Computed values

Crystal, Symmetry, Functional, Remark, Formation energy referenced to the P4/mbm phases of CsSrCl3 and RbSrCl3 [meV/atom]
cesium rubidium strontium chloride CsRbSr2Cl6, #65, rev-vdW-DF2, doubtful: the cell and its end members may not have kept one structure, 1.637